First-principles data

Formula  Case  Theory  Remark  Result
Cu replacing Si at the (211) twin in C11b-structured WSi2  replacing Si at the most open boundary site, coverage of one solute atom per 0.85 nm²  DFT-r2SCAN  not checked against measurements  segregation energy from substitutional solution in the WSi2 bulk (negative when the solute is bound) -0.77 eV
amorphous InGaZnO4 with a low mass density of 5.53 g cm⁻³  O atom (bonded to 1 In, 1 Ga and 1 Zn; 2.99 Å from the defect) at interstitial H (charge -1; as H on metal; nearest metals Zn at 1.7 Å, Zn at 1.7 Å, Ga at 3.3 Å, Zn at 3.5 Å and In at 3.7 Å)  HSE06 on r2SCAN geometries  such values missed their lab check; a learned potential made the glass; usually not the lowest form at this charge  ¹⁷O NMR quadrupolar coupling parameter C_Q 4.33 MHz
(-111)-oriented monoclinic HfO2 after surface hydroxylation (2.3 × 10¹⁴ terminal and 2.3 × 10¹⁴ bridging OH groups/cm²)  surface Hf atom (bonded to 6 O, and to O of the adsorbate; 1.6 Å below the adsorbate-free surface's top heavy atom) beside intact adsorbed benzaldehyde, θ = 0.76 nm⁻²  PBEsol ΔSCF on r2SCAN+rVV10 geometries  its lab check passed, but had no case like this; its calibration, in a metal, may not carry over; less sure for a transition metal in a compound  Hf 4f7/2 XPS binding energy referred to the vacuum level of the surface before adsorption and calibrated to a single measured peak 21.27 eV
bare, unpassivated (110) RuAl  surface Al atom (bonded to 6 Ru and 3 Al, and to F of the adsorbate; level with the adsorbate-free surface's top heavy atom) beside reacted HF (split into F (on Al and Ru) and H (on Ru)), θ = 1.00 nm⁻²  r2SCAN on r2SCAN+rVV10 geometries  other products may be lower  Bader charge on Al in the ground state 2.10 e; Al Bader charge (core-hole state, incl. hole charge) 0.98 e
elementary step NH2* + * → NH* + H* on θ-CuAl2(001) with Al termination  -  harmonic transition-state theory on rev-vdW-DF2  this method missed its lab check on barriers  log10 of the forward rate constant in s⁻¹ at 200 °C 2.4; log10 of the forward rate constant in s⁻¹ at 300 °C 4.3; log10 of the forward rate constant in s⁻¹ at 400 °C 5.7; common logarithm of the rate constant of the back reaction in s⁻¹ per site, at 300 °C and unit coverages 1.4
gas-phase reaction between MoOCl4 and SiH2 yielding the insertion product MoO(SiH2Cl)Cl3  -  PBE0-D3(BJ)//ωB97X-D3(BJ)  the same calculation in ωB97M-V missed its lab check on transition metals' reaction enthalpies; a species has a lower, rearranged form  enthalpy change of the reaction at 298 K -303.7 kJ mol⁻¹
one K atom on free-standing monolayer 1H-MoS2 with two neighbouring S vacancies in the upper face  at the transition state for passing through  r2SCAN+rVV10  -  z (mid-plane of the sheet = 0) -0.70 Å; q_Bader(K) 0.64 e; Hirshfeld magnetic moment of K 0.02 Bohr magnetons; total magnetization 1 Bohr magnetons; closest K–S distance 2.61 Å; closest K–Mo distance 2.77 Å
the gas-phase ion-pair formation e⁻ + CBrI3 → CI3⁺ + Br⁻ + e⁻  -  CCSD(T)//ωB97X-D3(BJ)  not checked against measurements  0 K thermochemical limit for the reaction 6.34 eV